{"formula": "cubic Mg3ZnS4", "sg": "P-43m", "xc": "GGA-PBEsol", "direction-averaged hole mass m_h (harmonic mean) [m0]": 0.579}
{"formula": "orthorhombic Sb4N6S", "sg": "Pnnm", "xc": "r²SCAN", "direction-averaged hole mass m_h (harmonic mean) [m0]": 2.206, "Voigt–Reuss–Hill shear modulus [GPa]": 18.06, "Hill Young's modulus E_H [GPa]": 46.77, "Hill-averaged Poisson ratio": 0.294, "v_L (polycrystal) [km/s]": 3.822}
{"formula": "cubic strontium titanium trioxide", "sg": "Pm-3m", "case": "under +3% shear between [001] and [110]", "xc": "OFR2", "direction-averaged hole mass m_h (harmonic mean) [m0]": 1.140, "median energy of optical transitions [eV]": 5.653, "E_strain [meV/atom]": 3.887, "shearing stress (τ) [GPa]": 3.497}
{"formula": "orthorhombic elemental fluorine (F)", "sg": "Fmmm", "case": "at a pressure of 4 GPa", "xc": "TASK", "remark": "doubtful", "direction-averaged hole mass m_h (harmonic mean) [m0]": 3.115}
{"formula": "monoclinic dizinc pyrophosphate (Zn2P2O7)", "sg": "P2_1/c", "xc": "r²SCAN", "direction-averaged hole mass m_h (harmonic mean) [m0]": 1.875, "highest Γ-point phonon frequency of the simulation cell [cm-1]": 1227}
{"formula": "tetragonal InAlSe2", "sg": "I-42d", "case": "at a pressure of 2 GPa", "xc": "r²SCAN", "direction-averaged hole mass m_h (harmonic mean) [m0]": 0.427}
{"formula": "Na4ZnSb2", "sg": "R-3m", "xc": "vdW-DF-cx", "direction-averaged hole mass m_h (harmonic mean) [m0]": 0.592}
{"formula": "monoclinic Sc2In2Al3N7", "sg": "Cm", "case": "[010] axis strained uniaxially by -1.6%", "xc": "r²SCAN", "remark": "doubtful", "direction-averaged hole mass m_h (harmonic mean) [m0]": 1.134}
{"formula": "LaY2Sc3O9", "sg": "Cm", "xc": "r²SCAN", "remark": "doubtful", "direction-averaged hole mass m_h (harmonic mean) [m0]": 5.448}
{"formula": "tetragonal BaMgPH", "sg": "P4/nmm", "xc": "r²SCAN", "direction-averaged hole mass m_h (harmonic mean) [m0]": 0.841, "Voigt–Reuss–Hill shear modulus [GPa]": 29.05, "Hill Young's modulus E_H [GPa]": 71.00, "elastic tensor component C11 [GPa]": 102.6, "elastic tensor component C12 [GPa]": 12.23}
{"formula": "C20H12F2N4O4", "sg": "C2/c", "case": "+1.5% biaxial strain in the (100) plane", "xc": "rVV10", "remark": "doubtful", "direction-averaged hole mass m_h (harmonic mean) [m0]": 9.141}
{"formula": "monoclinic SrMg3PbN4", "sg": "Cm", "case": "[001] axis strained uniaxially by +3%", "xc": "r²SCAN", "remark": "doubtful", "direction-averaged hole mass m_h (harmonic mean) [m0]": 0.615}
{"formula": "hexagonal Ga4Se3S", "sg": "P6_3mc", "xc": "LDA", "direction-averaged hole mass m_h (harmonic mean) [m0]": 0.265}
{"formula": "triclinic CuPtF6", "sg": "P-1", "xc": "HSE06", "remark": "doubtful", "direction-averaged hole mass m_h (harmonic mean) [m0]": 4.817}
{"formula": "rhombohedral Pb2BiNbO6", "sg": "R3", "xc": "HLE17", "direction-averaged hole mass m_h (harmonic mean) [m0]": 0.762}
{"formula": "baddeleyite-type scandium oxide fluoride", "case": "+1% isotropic strain within the (001) plane", "xc": "r²SCAN", "remark": "doubtful", "direction-averaged hole mass m_h (harmonic mean) [m0]": 1.603}
{"formula": "monoclinic C5FeO5", "sg": "C2/c", "case": "-2% isotropic strain within the (001) plane", "xc": "r²SCAN+D3(BJ)", "remark": "doubtful", "direction-averaged hole mass m_h (harmonic mean) [m0]": 6.021}
{"formula": "rhombohedral Pb2ScBiO6", "sg": "R-3", "case": "[0001] axis strained uniaxially by -0.75%", "xc": "mBJ", "remark": "doubtful", "direction-averaged hole mass m_h (harmonic mean) [m0]": 1.377}
{"formula": "tetragonal Cd2SeTe", "sg": "P-4m2", "xc": "r²SCAN", "direction-averaged hole mass m_h (harmonic mean) [m0]": 0.212}
{"formula": "orthorhombic Al5P2As3", "sg": "Imm2", "xc": "GGA-PBEsol", "direction-averaged hole mass m_h (harmonic mean) [m0]": 0.395}
{"formula": "monoclinic CuAl2S3I", "sg": "Cm", "xc": "GGA-PBEsol", "direction-averaged hole mass m_h (harmonic mean) [m0]": 1.153}
{"formula": "orthorhombic Ca4MgTe4S", "sg": "Immm", "xc": "r²SCAN", "direction-averaged hole mass m_h (harmonic mean) [m0]": 0.623}
{"formula": "rhombohedral SrSnZr2O6", "sg": "R3", "case": "at a pressure of 4 GPa", "xc": "MS-B86bl", "direction-averaged hole mass m_h (harmonic mean) [m0]": 2.120}
{"formula": "ZnSe", "sg": "R3m", "case": "+1.5% biaxial strain in the (0001) plane", "expt.": "unstrained ZnSe (zincblende, F-43m): hole mass 0.6 m_e", "xc": "r²SCAN", "direction-averaged hole mass m_h (harmonic mean) [m0]": 0.303, "E_strain [meV/atom]": 3.994, "avg. in-plane stress (+ = tension) [GPa]": 1.919}
{"formula": "orthorhombic LiHTe", "sg": "Pmc2_1", "case": "+2.25% isotropic strain within the (100) plane", "xc": "LAK", "direction-averaged hole mass m_h (harmonic mean) [m0]": 0.621}
{"formula": "cubic NaBaZnSb", "sg": "F-43m", "case": "lattice fixed to that of NaBaHgSb", "xc": "LDA", "remark": "doubtful", "direction-averaged hole mass m_h (harmonic mean) [m0]": 1.394}
{"formula": "cubic CuInC4N4", "sg": "P-43m", "xc": "GGA-PBEsol", "remark": "doubtful", "direction-averaged hole mass m_h (harmonic mean) [m0]": 5.533}
{"formula": "tetragonal Li2PbGeSe4", "sg": "I-42m", "xc": "GGA-PBEsol", "direction-averaged hole mass m_h (harmonic mean) [m0]": 0.492, "Voigt–Reuss–Hill shear modulus [GPa]": 17.27, "Hill Young's modulus E_H [GPa]": 45.26, "elastic tensor component C11 [GPa]": 71.10, "elastic tensor component C12 [GPa]": 27.90}
{"formula": "monoclinic arsenic monoselenide (AsSe)", "sg": "P2_1/c", "case": "[010] axis strained uniaxially by +1%", "xc": "r²SCAN+D3(BJ)", "direction-averaged hole mass m_h (harmonic mean) [m0]": 0.822}
{"formula": "tetragonal GaBP2", "sg": "P-4m2", "xc": "GGA-PBEsol", "remark": "doubtful: the gap is so narrow that the bands may be inverted", "direction-averaged hole mass m_h (harmonic mean) [m0]": 0.237}
{"formula": "SrBi2O6", "sg": "P-31m", "case": "at 5 GPa", "xc": "MS-PBEl", "direction-averaged hole mass m_h (harmonic mean) [m0]": 3.886}
{"formula": "triclinic Mg2SiGeO6", "sg": "P1", "case": "[001] axis strained uniaxially by -1.5%", "xc": "r²SCAN", "remark": "doubtful", "direction-averaged hole mass m_h (harmonic mean) [m0]": 1.670}